Computed values

Formula, Space group, Case, Theory, Remark, Result
"dehydrated a-SiO2 with 1.4 free OH groups per nm² and strained, exposed Si atoms", -, "band of the antisymmetric Hf-Cl stretch of Cl bonded to Hf (2 modes per cell) at the reacting site after the step O-H* + HfCl4 → O-HfCl3* + HCl, simulation cell of 1.5 nm²", r²SCAN+rVV10, "such values missed their lab check in r2SCAN+rVV10; one small patch, and a learned potential made the glass; the product may have lower forms", intensity-weighted mean harmonic frequency 395 1/cm
otherwise H-terminated Si(110), -, "band of the rock of SiH3 bonded to Si (mixed with the motion of the slab's own bonds; 2 modes per cell) at the reacting site after the step SiH4(g) → SiH3* + H* (at two bonded surface atoms (bare Si and bare Si)), simulation cell of 1.3 nm²", rev-vdW-DF2, the product may have lower forms, intensity-weighted mean harmonic frequency 514 1/cm
m-HfO2, -, "C interstitial (C_i), charge +2, C1 symmetry, local vibrational mode: the 2nd highest of 3, an asymmetric O-C-O stretch", HSE06 at r²SCAN's lattice, "its lab check passed, but had no case like this", ν_harm 1232 1/cm
β-Si3N4(0001) with 6.0 NH2 and 6.0 NH per nm², -, "band of the Si-N stretch of NH2 bonded to Si (mixed with the motion of the slab's own bonds; 2 modes per cell) at the reacting site before the step N-MoF5* + NH3 → N-MoF4(NH2)* + HF (earlier: MoF6 binds at N-H and loses F as HF; one surface proton had also moved), 1.5 nm² cell", DFT-PBEsol, such values missed their lab check in r2SCAN+rVV10, intensity-weighted mean harmonic frequency 852 1/cm
"diamond(111), with one H on each top C atom", -, "band of the symmetric C-H stretch of CH3 bonded to Si (3 modes per cell) at the reacting site after the step C-H* + SiMe3(NMe2) → C-SiMe3* + HNMe2, 0.9 nm² cell", DFT-PBEsol, the product may have lower forms, intensity-weighted mean harmonic frequency 2934 1/cm
gaseous LaF2⁻, -, "singlet, anion of: lanthanum difluoride", ωB97X-D3(BJ), the ion may have a lower form, "harmonic vibrational wavenumber (mode 1 of 3, in increasing order) 108 1/cm; harmonic vibrational wavenumber (mode 2 of 3, in increasing order) 472 1/cm; harmonic vibrational wavenumber (mode 3 of 3, in increasing order) 487 1/cm"
gaseous P(O)H2⁻, -, "singlet, anion of: dihydridooxophosphorus", ωB97X-D3(BJ), -, "harmonic vibrational wavenumber (mode 1 of 6, in increasing order) 898 1/cm; harmonic vibrational wavenumber (mode 2 of 6, in increasing order) 970 1/cm; harmonic vibrational wavenumber (mode 3 of 6, in increasing order) 1047 1/cm; harmonic vibrational wavenumber (mode 4 of 6, in increasing order) 1120 1/cm; harmonic vibrational wavenumber (mode 5 of 6, in increasing order) 2019 1/cm; harmonic vibrational wavenumber (mode 6 of 6, in increasing order) 2042 1/cm"
monoclinic Ga2O3, -, "H–O defect pair (H_i–O_i), charge -1, C1 but nearly Cs symmetry, local vibrational mode: the highest of 5, mainly a stretch of O-H", DFT (r2SCAN), "rough, as the stretch pulls hard on its neighbours", ν_harm 2929 1/cm; ω_harm (defect H → D) 2140 1/cm; harmonic LVM frequency with the defect's ¹⁶O replaced by ¹⁸O 2919 1/cm
4H-SiC, "P63mc, #186", "P–C defect pair (P_C–C_i), 4H polytype, charge +1, C1 symmetry, local vibrational mode: the 2nd highest of 2", HSE06 at r²SCAN's lattice, may lie within the host's longitudinal optical band, ν_harm 975 1/cm
"hydroxylated monoclinic ZrO2(-111), with 4.5 bridging OH per nm²", -, "band of the umbrella of CH3 bonded to Si (3 modes per cell) at the reacting site after the step O-H* + SiMe3(NMe2) → O-SiMe3* + HNMe2, 1.3 nm² cell", rev-vdW-DF2, such values missed their lab check in r2SCAN+rVV10; the product may have lower forms, intensity-weighted mean harmonic frequency 1239 1/cm
diamond-cubic Ge, Fd-3m, "P on Ge's site next to interstitial H, at the measured lattice, charge 0, C3v symmetry, local vibrational mode: the highest of 4, mainly a stretch of Ge-H", hybrid DFT (HSE06), the structure may be metastable in r2SCAN, "harmonic vibrational frequency (64-site supercell, single k-point) 1762 1/cm"
bare ruthenium (0001) substrate, -, "gain peak (mostly the C-H stretch of CH3 bonded to N; the 3rd highest in wavenumber of 4 such) in the infrared difference spectrum (after less before, reacting groups only, field normal to the surface, 20 cm-1 line width) of the step Hf(NMe2)4 → Hf(NMe2)3* + NMe2*, simulation cell of 1.0 nm²", r²SCAN+rVV10, such values missed their lab check in r2SCAN+rVV10; the product may have lower forms, ν̃_harm 2832 1/cm
alpha-Al2O3, R-3c, "interstitial C, charge 0, C1 symmetry, local vibrational mode: the highest of 2, mainly a stretch of O-C", DFT (r2SCAN), "its lab check passed, but had no case like this", ν_harm 1380 1/cm; vibrational frequency in the harmonic approximation with the defect's C labelled as ¹³C rather than ¹²C 1350 1/cm; harmonic vibrational frequency with ¹⁸O substituted for ¹⁶O at an O site 1.31 Å from the defect C atom 1346 1/cm
wurtzite GaN, P63mc, "Al on Ga's site next to interstitial H, charge -1, Cs symmetry, local vibrational mode: the highest of 6", DFT (r2SCAN), -, ν_harm 1555 1/cm; ω_harm (defect H → D) 1120 1/cm
anatase TiO2, -, "N–H defect pair (N_O–H_i), charge 0, Cs symmetry, local vibrational mode: the 2nd highest of 2, a bend or wag of H across its bond to N", HSE06 at r²SCAN's lattice, may lie within the host's longitudinal optical band, ν_harm 943 1/cm
gaseous AlH2Br, -, name: bromodihydridoaluminium, ωB97X-D3(BJ), -, "harmonic vibrational wavenumber (mode 1 of 6, in increasing order) 427 1/cm; harmonic vibrational wavenumber (mode 2 of 6, in increasing order) 502 1/cm; harmonic vibrational wavenumber (mode 3 of 6, in increasing order) 604 1/cm; harmonic vibrational wavenumber (mode 4 of 6, in increasing order) 787 1/cm; harmonic vibrational wavenumber (mode 5 of 6, in increasing order) 1986 1/cm; harmonic vibrational wavenumber (mode 6 of 6, in increasing order) 1997 1/cm"
GaAs (gallium arsenide), -, "Be–H defect pair (Be_Ga–H_i), charge 0, C3v symmetry, local vibrational mode: the 2nd highest of 4, 2-fold degenerate", RPBE at r²SCAN's lattice, -, "harmonic vibrational frequency (64-site supercell, single k-point) 582 1/cm"
"fluorinated bixbyite In2O3(111), with 10.1 F per nm²", -, "band of the In-F stretch of F bonded to In (one mode per cell), simulation cell of 1.8 nm²", DFT-PBEsol, such values missed their lab check in r2SCAN+rVV10; one of several forms of this termination; noisy force constants, ν̃_harm 553 1/cm
sinoite (Si2N2O), -, "Al–H defect pair (Al_Si–H_i), charge 0, C1 symmetry, local vibrational mode: the 2nd highest of 2, mostly of atoms other than the defect's H, in a phonon gap", PBEsol at r²SCAN's lattice, "its lab check passed, but had no case like this; may lie within the host's longitudinal optical band", ν_harm 797 1/cm
AlN (aluminum nitride), -, "H–N defect pair (H_i–N_i), charge -2, Cs symmetry, local vibrational mode: the 2nd highest of 4", RPBE at r²SCAN's lattice, -, "harmonic vibrational frequency (72-site supercell, single k-point) 1338 1/cm"